intermetallic CaYPt$_4$Sn$_2$ in No. 187 by r²SCAN → N(E) within ~0.4 eV of E$_F$ 0.462 states/eV per atom
Cd$_2$Zn$_4$SeTe$_5$ in No. 156 by PBEsol+D3(BJ) → calculated largest energy gap near the Fermi level 0.440 eV, calculated HOMO-LUMO gap 0.440 eV
Be$_2$ZnCd$_2$SSe$_4$ in No. 8 by HSE06 → atomic volume 21.9 Å3/atom
intermetallic Ag$_6$ZnGa$_5$ in No. 12, neutral Ga-on-Ag antisite (site 2 of 2), 36-atom cell by r²SCAN → average outward relaxation of the first-neighbor shell around the defect 0.016 Å, displacement d$_{max}$ of the most displaced host atom 0.139 Å
intermetallic Ir$_3$Cu in No. 12, neutral C at an interstitial site, 36-atom cell by r²SCAN → displacement d$_{max}$ of the most displaced host atom 0.112 Å
(100)-oriented intermetallic Zr$_3$Cu$_4$Al$_2$ surface in No. 12, 8.7 Å film by r²SCAN → calculated band gap 0.00 eV
intermetallic V$_3$W in No. 123, neutral vanadium-on-W antisite, 32-atom cell by r²SCAN → N(E) within ~0.4 eV of E$_F$ 1.337 states/eV per atom
intermetallic ZrAuIn in No. 194 by r2SCAN+SOC (remark: doubtful: it includes the strain energy of another functional's geometry) → formation energy per atom -0.53 eV atom⁻¹
Nb$_2$W$_2$S$_5$Se$_3$ in No. 1 by rVV10 → N(E) within ~0.4 eV of E$_F$ 0.411 states/eV per atom
Ba$_4$Cd$_4$P$_4$BrCl$_3$ in No. 160 by r2SCAN+D3(BJ) (remark: doubtful: it includes the strain energy of another functional's geometry) → formation energy per atom -1.36 eV atom⁻¹
L12 Ni$_3$Ge, Co substituting for Ge, 1 in 8 by GGA-PBEsol → N(E) within ~0.4 eV of E$_F$ 0.851 states/eV per atom, spin polarization P close to the Fermi level -26.01 %, net spin magnetization integrated over the cell 5.484 Bohr magnetons, maximum atom-resolved spin moment 2.028 Bohr magnetons
yttrium bismuth sulfide (Y$_3$Bi$_2$S) in No. 164 by r2SCAN-L → N(E) within ~0.2 eV of E$_F$ 0.324 states/eV per atom
Hf5ZrFe2 in Cm by GGA-PBEsol → formation energy per atom -0.16 eV atom⁻¹
Co2Al5 in R-3m, (11-20) surface, 5.5 Å film by GGA-PBEsol → workfunction 4.27 eV
thallium lead zirconium sulfide (Tl$_2$PbZrS$_4$) in No. 15, neutral H at an interstitial site, 32-atom cell by N12 → calculated largest energy gap near the Fermi level 1.082 eV, calculated HOMO-LUMO gap 0.000 eV
Sn$_2$HfSiO$_6$ in No. 146 by r²SCAN → calculated band gap 2.34 eV
orthorhombic beryllium silicon nitride in No. 33, Se substituting for N (site 2 of 2), 1 in 32 by r²SCAN (remark: doubtful: the cell isn't fully relaxed) → energy of substitution 7.37 eV
Sc$_6$Al$_2$PO$_{11}$ in No. 1, close pair by HSEsol → calculated largest energy gap near the Fermi level 3.008 eV, calculated HOMO-LUMO gap 3.008 eV
MgCd2Hg2Se5 in I-4m2, (100) surface, 6.5 Å film by mTASK → IP 5.49 eV
intermetallic Ba$_2$Pt$_2$Al$_3$ in No. 12 by r2SCAN+SOC → atomic volume 24.0 Å3/atom
TiV2Ir in F-43m by r2SCAN+rVV10 → N(E) within ~0.4 eV of E$_F$ 0.811 states/eV per atom
tin silicide (SnSi$_3$) in No. 1, neutral Sn vacancy (site 1 of 2), 32-atom cell, Sn-rich by GGA-PBEsol → formation energy 2.97 eV
(100)-oriented intermetallic RuRh$_2$Pt surface in No. 139, 9.5 Å film by GGA-PBEsol → N(E) within ~0.2 eV of E$_F$ 1.339 states/eV per atom
magnesium silver tin selenide (MgAg$_2$SnSe$_4$) in No. 82, Pb substituting for Sn, 1 in 4 by LDA+SOC → calculated largest energy gap near the Fermi level 0.387 eV, calculated HOMO-LUMO gap 0.028 eV
Ta$_3$WS$_7$Se in No. 8, Sb substituting for S (site 2 of 7), 1 in 21 by rVV10 → N(E) within ~0.4 eV of E$_F$ 0.528 states/eV per atom
intermetallic PtPd$_2$Ni$_5$ in No. 25, neutral Ni vacancy (site 4 of 5), 32-atom cell, from the pure elements by r2SCAN+rVV10 (remark: doubtful: it includes the strain energy of another functional's geometry) → formation energy 1.12 eV
tungsten silicide (WSi) in No. 129, Ge substituting for Si, 1 in 16 by OFR2 → N(E) within ~0.4 eV of E$_F$ 0.284 states/eV per atom
(001)-oriented intermetallic Rh$_2$ZnIn$_5$ surface in No. 84, 10.7 Å film by GGA-PBEsol → surface energy 1.32 J/m2
intermetallic La$_5$Ru$_2$Sn in No. 69, Zr substituting for La (4-fold site), 1 in 20 by HSE06 → N(E) within ~0.4 eV of E$_F$ 0.764 states/eV per atom
(100)-oriented intermetallic Sc$_2$Co$_2$Zn surface in No. 71, 11.8 Å film by r2SCAN+rVV10 → surface energy 2.02 J/m2
intermetallic MgYRh in No. 157 by LDA → N(E) within ~0.4 eV of E$_F$ 0.549 states/eV per atom
intermetallic Pt$_4$Ni$_3$Al$_2$ in No. 12, Pd substituting for Pt (next to 4 Al, 4 Ni and 4 Pt), 1 in 16 by r2SCAN+rVV10 → energy of substitution 0.17 eV